half-Heusler TiPtGe, +0.5% biaxial strain in the (111) plane by PBEsol -> lowest zone-center optical phonon frequency (negative if imaginary) 195.3 cm-1
Sr₂HfSnO₆ in Fm-3m, no. 225 by PBE -> lowest zone-center optical phonon frequency (negative if imaginary) -146.9 cm-1
AlB2-type TiB2 in P6/mmm, -2% biaxial strain in the (11-20) plane by PBEsol -> lowest zone-center optical phonon frequency (negative if imaginary) 538.0 cm-1
La₂ZnMo₃O₁₀ in I-4m2, no. 119 by MACE-MPA-0 (machine-learned potential) -> lowest zone-center optical phonon frequency (negative if imaginary) 34.94 cm-1
anatase TiO₂, -1% biaxial strain in the (001) plane by PBEsol+D3(BJ) -> lowest zone-center optical phonon frequency (negative if imaginary) 149.8 cm-1, mean high-frequency relative permittivity 6.609, directionally averaged long-wavelength refractive index 2.571, birefringence n_∥ − n_⊥ relative to the optic axis -0.126 [experiment: unstrained TiO2 (anatase, I41/amd): electronic permittivity 6.25 (single crystal, from square of refractive index), refractive index 2.56 (single crystal, at 589 nm, natural mineral), size of the birefringence 0.07 (single crystal, at 589 nm)]
Ga₂TeSe in R3m, no. 160, +1% biaxial strain in the (0001) plane by SevenNet-0+D3(BJ) (machine-learned potential) -> lowest zone-center optical phonon frequency (negative if imaginary) 34.19 cm-1
Ga3AlAs3Sb in Cm by GFN1-xTB (tight binding) -> lowest zone-center optical phonon frequency (negative if imaginary) 29.02 cm-1
CrFePd₂P₂ in P-62m, no. 189 by PET-OMat-S (machine-learned potential) -> lowest zone-center optical phonon frequency (negative if imaginary) -38.53 cm-1
TiMo in Cmmm, no. 65, +3% uniaxial strain along [001] by LDA -> lowest zone-center optical phonon frequency (negative if imaginary) 178.8 cm-1
AuAg2I3 in Cmcm by SevenNet-0 (machine-learned potential) (remark: doubtful: it relaxed to a cell whose proportions differ from the given one's by over 8%) -> lowest zone-center optical phonon frequency (negative if imaginary) -35.40 cm-1
AlGaSb₂ in P-4m2, no. 115 by PET-OMAD-S (machine-learned potential) -> lowest zone-center optical phonon frequency (negative if imaginary) 59.85 cm-1
ZrTiN₂ in P-6m2, no. 187, +0.75% biaxial strain in the (0001) plane by PET-MAD-S 1.6 (machine-learned potential) -> lowest zone-center optical phonon frequency (negative if imaginary) 201.8 cm-1
TaNb₂Si₃C₆ in P3m1, no. 156 by PET-MAD-S 1.6 (machine-learned potential) -> lowest zone-center optical phonon frequency (negative if imaginary) 71.73 cm-1
SrCdSn₂O₆ in R3, no. 146 by MACE-MPA-0 (machine-learned potential) -> lowest zone-center optical phonon frequency (negative if imaginary) 106.0 cm-1
AlBN₂ in R3m, no. 160, -2% biaxial strain in the (0001) plane by PBEsol -> lowest zone-center optical phonon frequency (negative if imaginary) 298.9 cm-1
YAu₃ in Pm-3m, no. 221 by PET-OMat-S (machine-learned potential) -> lowest zone-center optical phonon frequency (negative if imaginary) 55.75 cm-1
NiCuAl₂ in P4/mmm, no. 123, +2.4% biaxial strain in the (001) plane by MACE-MPA-0 (machine-learned potential) -> lowest zone-center optical phonon frequency (negative if imaginary) 132.5 cm-1
CTiO₄ in Cmmm, no. 65 by PBE -> lowest zone-center optical phonon frequency (negative if imaginary) -769.0 cm-1
wurtzite InN, +2.4% shear strain between [0001] and [1-100] by GFN1-xTB (tight binding) -> lowest zone-center optical phonon frequency (negative if imaginary) 67.79 cm-1
β-Li₃N, +1.5% biaxial strain in the (10-10) plane by LDA -> lowest zone-center optical phonon frequency (negative if imaginary) 231.3 cm-1, mean high-frequency relative permittivity 5.374, directionally averaged long-wavelength refractive index 2.318 [experiment: unstrained Li3N (P6/mmm): refractive index 2.12 (at 589 nm)]
L12 Pd₃Fe in Pm-3m, no. 221 by PW91 -> lowest zone-center optical phonon frequency (negative if imaginary) 134.4 cm-1
Hf3ZrMo8 in R3m by PBEsol -> lowest zone-center optical phonon frequency (negative if imaginary) 86.30 cm-1
CsKAgSbCl₆ in P4₂/mmc, no. 131 by PET-OMat-S (machine-learned potential) -> lowest zone-center optical phonon frequency (negative if imaginary) -62.45 cm-1
SbSBr in Pnma, no. 62, +1.5% biaxial strain in the (001) plane by PBE+D3(BJ) -> lowest zone-center optical phonon frequency (negative if imaginary) 25.99 cm-1, mean high-frequency relative permittivity 8.617, directionally averaged long-wavelength refractive index 2.936